Simulation summary

Within HSE06 hybrid DFT, V_N in a TaN(001)/m-HfO2(001)/TaN(001) stack (electrode side of interface 1, 4.2 Å from the interface, 6 Ta neighbours, 7.5×10¹³ /cm²) (remark: one site in one model; not checked against measurements) is found to have an E_f(E_F,electrode) relative to molecular N2 of 1.40 eV.

Within HSE06 hybrid DFT, Al on Hf's site in a stack of monoclinic HfO2(010) between TiN(001) electrodes with 7.5 more O per nm² (in monoclinic HfO2, 10.8 Å from the outermost electrode layer at interface 2, site with 7 O nearest neighbours, areal density 9.4×10¹³ cm⁻²) (remark: one site in one model; far spins add noise; a hybrid's energy for a metal is a doubtful reference; not checked against measurements) is found to have a formation energy at the electrode's Fermi level, against fcc Al and hcp Hf of 2.89 eV.

Within LAK, interstitial O in a stack of amorphous Ta2O5 between TiN(001) electrodes with 5.2 more O per nm² (1.8 Å from the electrode's outer plane at interface 1, 8.6×10¹³ per cm²) (remark: one site in one model; includes a wider rearrangement of the stack; not checked against measurements) is found to have an E_f(E_F,electrode) relative to molecular O2 of -1.58 eV.

an O vacancy in a stack of monoclinic ZrO2(010) between TiN(001) electrodes with 5.5 more O per nm² (9.7 Å from the electrode's outer plane at interface 2, in the monoclinic ZrO2, at a site bonded to 4 Zr, 9.2×10¹³ per cm²) was studied in LAK (remark: one site in one model; not checked against measurements), where its E_f(E_F,electrode) relative to molecular O2 equals 6.35 eV, its ΔE_scav for this O taking an inner N site of the electrode, with the N displaced towards or into the interface, negative if favorable equals 5.66 eV, its energy change on transferring O from this site to a pre-existing N vacancy in the gate metal (negative if favorable) equals 1.62 eV and its energy to move O from this site to the nearer interface (negative if favorable) equals 4.40 eV.

La in place of Hf in a stack of (001) monoclinic HfO2 between (001) Ti3AlC electrodes (in monoclinic HfO2, 8.3 Å from the outermost electrode layer at interface 2, site with 7 O nearest neighbours, areal density 7.5×10¹³ cm⁻²) was studied in HSE06 hybrid DFT (remark: one site in one model; run without spin; a hybrid's energy for a metal is a doubtful reference; not checked against measurements), where its energy of formation with respect to double hexagonal close-packed lanthanum and hexagonal close-packed hafnium, with the Fermi level set by the electrode equals 0.19 eV.

Within r2SCAN meta-GGA, one Cl atom replacing O in the W(001)/o-Hf0.5Zr0.5O2/W(001) structure (2.3 angstrom from the electrode's outer atomic plane at interface no. 1, bonding partners 2 Hf and 1 W, 7.5×10¹³ per square centimetre) (remark: one site in one model; includes a wider rearrangement of the stack; not checked against measurements) is found to have an E_f at the electrode's E_F (Cl2 and O2 molecule references) of 3.14 eV.

Within LAK, Al on N's site in a stack of amorphous Al2O3 between TiN(001) electrodes (1.8 Å from the electrode's outer plane at interface 1, at a site bonded to 1 Al + 5 Ti, 8.6×10¹³ per cm²) (remark: one site in one model; the defect moves or rebonds away from this site; includes a wider rearrangement of the stack; not checked against measurements) is found to have a formation energy at the electrode's Fermi level (against fcc Al and N2 molecules) of 6.40 eV.

O on N's site in a stack of orthorhombic Hf0.5Zr0.5O2 between TiN(111) electrodes (1.2 Å inside the electrode from interface 1, at a site bonded to 6 Ti, 6.3×10¹³ per cm²) was studied in r2SCAN meta-GGA (remark: one site in one model; not checked against measurements), where its E_f at the electrode's E_F (O2 and N2 molecule references) equals -1.33 eV.

an O vacancy in a stack of amorphous Al2O3 between Ru(0001) electrodes (7.5 Å from the electrode's outer plane at interface 2, in the amorphous Al2O3, at a site bonded to 3 Al, 10.5×10¹³ per cm²) was studied in HSE06 hybrid DFT (remark: one site in one model; includes a wider rearrangement of the stack; run without spin; not checked against measurements), where its E_f(E_F,electrode) relative to molecular O2 equals 3.74 eV, its scavenging energy for moving this site's O to an interstitial site inside the electrode (negative = favourable) equals 4.84 eV and its energy to move O from this site to the nearer interface (negative if favorable) equals 0.75 eV.

Within DFT (PBEsol), a W vacancy in a stack of amorphous HfO2 between W(110) electrodes with 6.2 more O per nm² (outermost electrode layer at interface 1, site coordinated by 2 O + 6 W, 8.8×10¹³ cm⁻²) (remark: one site in one model; includes a wider rearrangement of the stack; not checked against measurements) is found to have a formation energy at the electrode's Fermi level (against bcc W) of 0.89 eV.

Within LAK, interstitial O in a stack of monoclinic HfO2(010) between Mo(110) electrodes with 5.6 more O per nm² (1.3 Å from the electrode's outer plane at interface 1, 9.4×10¹³ per cm²) (remark: one site in one model; not checked against measurements) is found to have an E_f(E_F,electrode) relative to molecular O2 of -3.81 eV.

Within r2SCAN meta-GGA, V_O defect in a stack of a-Al2O3 sandwiched between Mo(110) electrodes (1.1 angstrom from the electrode's outer atomic plane at interface no. 1, bonding partners 1 Al and 3 Mo, 8.9×10¹³ per square centimetre) (remark: one site in one model; not checked against measurements) is found to have an E_f(E_F,electrode) relative to molecular O2 of 4.21 eV, a scavenging energy for moving this site's O to an interstitial site inside the electrode (negative = favourable) of 3.45 eV and an energy to move O from this site to the nearer interface (negative if favorable) of -0.31 eV.

O on C's site in a stack of monoclinic HfO2(001) between TaC(001) electrodes (1.1 Å from the electrode's outer plane at interface 1, at a site bonded to 1 Hf + 5 Ta, 7.5×10¹³ per cm²) was studied in DFT (PBEsol) (remark: one site in one model; the defect moves or rebonds away from this site; includes another atom's leaving its site; includes a wider rearrangement of the stack; not checked against measurements), where its formation energy at the electrode's Fermi level (against O2 molecules and graphite) equals -3.35 eV.

Within r2SCAN meta-GGA, an O vacancy in a stack of amorphous HfO2 and amorphous SiO2 between TiN(001) electrodes with 1.7 more O per nm² (9.0 Å from the electrode's outer plane at interface 2 (with the amorphous SiO2) and 1.8 Å from the boundary between the oxides, in the amorphous SiO2, at a site bonded to 2 Si, 8.6×10¹³ per cm²) (remark: one site in one model; only metastable here; not checked against measurements) is found to have an E_f(E_F,electrode) relative to molecular O2 of 5.81 eV, a scavenging energy for moving this site's O to an interstitial site inside the electrode (negative = favourable) of 7.34 eV, an energy change on transferring O from this site to a pre-existing N vacancy in the gate metal (negative if favorable) of 1.23 eV and an energy to move O from this site to the nearer interface (negative if favorable) of 3.26 eV.

nitrogen on oxygen's site in a stack of monoclinic HfO2(010) sandwiched between Pt(111) electrodes (in monoclinic HfO2, 9.7 Å from the outermost electrode layer at interface 1, site with 3 Hf nearest neighbours, areal density 9.4×10¹³ cm⁻²) was studied in HSE06 hybrid DFT (remark: one site in one model; includes a false magnetism of the electrode; not checked against measurements), where its E_f at the electrode's E_F (N2 and O2 molecule references) equals 4.62 eV.

Within LAK, interstitial N in a stack of amorphous HfO2 between Ru(0001) electrodes (1.0 Å from the electrode's outer plane at interface 1, 10.5×10¹³ per cm²) (remark: one site in one model; not checked against measurements) is found to have an E_f(E_F,electrode) relative to molecular N2 of -1.08 eV.